{"compound": "(010) orthorhombic BLiS3Sr surface", "space_group": "Pnma, #62", "system": "top layer a half-occupied layer of Li, then S, from the bulk band edges", "method": "hybrid DFT (HSE06)", "electron affinity [eV]": 2.61}
{"compound": "orthorhombic SrGe2 (strontium digermanide)", "space_group": "Pnma, #62", "system": "(100) face, top layer Sr, then Ge", "method": "DFT (r2SCAN)", "surface energy [J/m2]": 0.54}